{"formula": "SnPbGeSi", "sg": "Pmm2, No. 25", "xc": "PET-OMAD-S (machine-learned potential)", "ΔH_mix relative to Sn₂GeSi (Pmm2) and Pb₂GeSi (Pmm2) [meV per atom]": 11.56}